Simulation summary

| compound | space group | case | method | volume [Å^3/atom] |
|---|---|---|---|---|
| monoclinic Ge3Si5 | Cm | (100) biaxial strain, ε = -1.5% | GGA-PBEsol | 21.6 |